Simulation summary

Formula & Space group & Case & Theory & Remark & Result \\
\hline
amorphous Al2O3 on amorphous InGaZnO4 & - & O atom (bonded to 1 H at 0.98 Å, 1 Ga at 1.92 Å and 2 In at 2.23 to 2.47 Å; bonded to the added H; 5.8 Å into the amorphous InGaZnO4 from the interface) at C on O's site with added H (charge +7; 4.6 Å into the amorphous InGaZnO4 from the interface) in a stack & r²SCAN ΔSCF on HSE06 geometries & atoms' shifts narrowly missed their lab check; one small model of the interface; includes a wider rearrangement of the stack; an unsure alignment; atoms move off their sites & defect-induced shift in the O 1s binding energy of the same atom 2.83 eV \\
Ru(DMPD)2/O$_3$ thermal ALD process for Ru on Ru(10-15) & - & doses: 10 Pa for 2 s then 100 Pa for 10 s, with 5 s purges, dmpd: 2,4-dimethylpentadienyl & a mean-field microkinetic model on RPBE//rev-vdW-DF2 (worse than guessing on published processes) & this model missed its lab check; every site acts as a step edge in the model; the precursor already loosens a ligand as it lands; the model has no sink for the precursor's carbon, so any that stays limits growth; saturation is unsure, as dense layers rebuild the surface & minimum temperature of the ALD window, scanned from 50 to 400 °C 150 °C \\
reactant-complex minimum on the gas-phase potential energy surface for the oxidative addition Ni(CO)$_3$ + N$_2$H$_4$ → Ni(NH$_2$)$_2$(CO)$_3$ & - & calculated as a singlet & PBE0-D3(BJ)//ωB97X-D3(BJ) & not checked against measurements & H − H(separated reactants) at 298 K -62.8 kJ mol⁻¹ \\
amorphous indium-gallium oxide (1:1 In:Ga) & - & O atom (bonded to 1 In and 2 Ga; 2.91 Å from the defect) at an O vacancy (charge +2; the missing O was bonded to 3 In and 1 Ga; nearest metals In at 2.4 Å, In at 2.5 Å, Ga at 2.7 Å, In at 2.7 Å and Ga at 3.2 Å) & LAK on r²SCAN geometries & such values missed their lab check; a learned potential made the glass; the structure isn't a minimum in HSE06 & ¹⁷O quadrupole coupling C_Q (eQV_zz/h) 5.90 MHz \\
an interstitial N2 molecule in amorphous Ga-Zn oxide (Ga:Zn = 1:2) & - & mean over sites beside voids, Fermi level at the conduction band minimum, against N2 gas & HSE06 (relaxed in HSE06) & a learned potential made the glass; not checked against measurements; without dispersion & ΔE$_f$ (charge 0) 0.59 eV \\
reaction Ni(dmap)2* → Ni(CH3N(CH3)CH2C(CH3)O)(dmap)* + H* on Ni/Si-terminated NiSi(111) precovered with 2.6 N(CH3)2 per nm² & - & 1.54 nm² cell, dmap: 1-dimethylamino-2-propoxide & harmonic transition-state theory on RPBE//rev-vdW-DF2 & the layer rearranges into a higher form than its reference, and a lower one may exist; a lower path, on which other bonds change too, may exist; may be too fast, as any rise to the separated fragments isn't counted; the reactant is unbound in this method, so this means little & log10 of the forward rate constant in s⁻¹ at 200 °C -11.3; log10 of the forward rate constant in s⁻¹ at 300 °C -7.0; log10 of the forward rate constant in s⁻¹ at 400 °C -4.0 \\
In-Ga-Zn oxide (amorphous, 1:4:1 metal atomic ratio) & - & O atom (bonded to 1 In and 2 Ga; 3.44 Å from the defect) at interstitial H (charge -1; as H on metal; nearest metals Ga at 1.6 Å, Ga at 2.1 Å, In at 3.1 Å, Ga at 3.3 Å and Ga at 3.4 Å) & HSE06 on r²SCAN geometries & such values missed their lab check; a learned potential made the glass; usually not the lowest form at this charge; includes a lasting rearrangement of the glass & ¹⁷O quadrupole coupling C_Q (eQV_zz/h) 5.25 MHz \\
the reaction 5 AlH3(N(CH3)3)(g) + 2 NiCp(NO)(g) → Ni2Al3(s) + 2 AlCp(g) + 5 N(CH3)3(g) + 5/2 H2(g) + 2 NH3(g) + 2 H2O(g) & - & - & r²SCAN+rVV10//rev-vdW-DF2 & this method missed its lab check, putting depositions too far uphill & ΔE$_{el}$ for the reaction -8.28 eV; Δ$_r$G at 200 °C, p$_i$ = 1 bar for every gas -11.73 eV; Δ$_r$G at 300 °C, p$_i$ = 1 bar for every gas -12.55 eV; Δ$_r$G at 400 °C, p$_i$ = 1 bar for every gas -13.38 eV \\
hydrogenated amorphous SiC with 42 atomic percent hydrogen (simulated as Si$_{40}$C$_{44}$H$_{60}$) & - & reaction Si-H + H2S → Si-SH + H2 of one molecule with one Si-H bond, at one 1.5 Å bond picked for a low transition state, with the attacked Si bonded to 1 H and 3 C, and the leaving H to 1 Si, before the molecule comes & r²SCAN+rVV10 & the glass is a bond-switching model & Bader charge on the attacked Si atom 2.70 e; Bader charge on the leaving H atom -0.67 e \\
Cl-covered Ge(001)-2×1 & - & reaction P(SiH3)3(g) + Cl* → P(SiH3)2* + SiH3Cl(g) (exchange with a surface group; the two bonds swap partners) at a surface Ge atom, 2.56 nm² cell & HSE06-D3(BJ)//r²SCAN+rVV10 & not checked against measurements & surface reaction barrier from the adsorbed reactant, E$_{act}$ 0.49 eV; E$_{TS}$ relative to separated reactants -0.03 eV; reverse reaction barrier relative to the adsorbed product state 0.65 eV \\
α-In$_2$Se$_3$-type AlGaSSe$_2$ monolayer, atomic planes Se/Al/S/Ga/Se from bottom to top & - & relaxed from polar initial positions, fourfold metal on the lower side, sixfold on the upper & LDA & not checked against measurements; another form is lower than the polar one & VBM relative to the vacuum level above -6.369 eV; conduction band edge E$_c$ relative to the vacuum level on the upper side -5.148 eV \\
molybdenite (molybdenum(IV) sulfide) & P6$_3$/mmc, hexagonal & vacancy-hydrogen pair ($\mathrm{V_{S}}$–$\mathrm{H_{i}}$), 2H phase, experimental lattice constants, charge state +1, C_3v symmetry & GGA-PBEsol & - & interatomic distance d_H–Mo from the defect H, averaged over 3 adjacent Mo atoms 2.045 Å \\
bixbyite indium sesquioxide & Ia-3, cubic & mercury dopant on an indium site, In sublattice position coordinated by 6 O atoms, mean separation 2.19 Å, total spin magnetization 1 μB (charge state 0), 0 μB (charge state -1) & DD-r²SCAN & the host also self-traps holes; from an extrapolated curve; such barriers missed their lab check, and real ones can be far lower & classical thermal barrier for hole capture from the 1D configuration-coordinate model, starting charge state -1 0.56 eV \\
cubic diamond (carbon) & - & magnesium-nitrogen pair ($\mathrm{Mg_{C}}$–$\mathrm{N_{C}}$), charge -1, atom: N with 3 C at 1.48 Å and 1 Mg at 1.81 Å, part of the defect & HSE06 ΔSCF on r²SCAN geometries & such values missed their lab check; one k-point can split like atoms by about 0.3 eV & N 1s core-level shift with respect to N_C in the +1 charge state -3.89 eV \\
In-Ga-Zn oxide (amorphous, 3:2:1 metal atomic ratio) & - & Ga atom (bonded to 4 O; 3.58 Å from the defect) at an O vacancy (charge +2; the missing O was bonded to 2 In, 1 Ga and 1 Zn; nearest metals In at 2.3 Å, In at 2.3 Å, Ga at 2.3 Å, Zn at 2.4 Å and Ga at 3.6 Å) & LAK on r²SCAN geometries & such values missed their lab check; a learned potential made the glass; includes a lasting rearrangement of the glass & gallium-71 quadrupolar coupling C_Q 25.2 MHz \\
Li-Ta co-doped wurtzite GaN with 8.33% Li and 8.33% Ta on the cation sites & - & no applied stress, one quasirandom Ga$_{40}$Li$_4$Ta$_4$N$_{48}$ supercell, single-domain homogeneous reversal by way of the h-BN-type structure & GGA-PBEsol & the same calculation in r2SCAN+rVV10 missed its lab check; real films switch at far lower fields & homogeneous-switching coercive field from the path's steepest slope, forward 25.1 MV/cm; intrinsic coercive field from the maximum slope of the switching path, backward 24.6 MV/cm \\